At the HSE06 level, a Ge dangling bond (backed by two Si and one Ge) with B in place of the Ge near the interface of SiO2 on relaxed Si0.25Ge0.75(001) (1.4 Å from interface 1 on the Si<sub>0.25</sub>Ge<sub>0.75</sub> side) (remark: one site in one model; not checked against measurements) shows a passivation reaction energy (negative if exothermic) exchanging atoms with α-rhombohedral B and Ge (Fermi level at mid-gap of Si0.25Ge0.75) of 0.58 eV.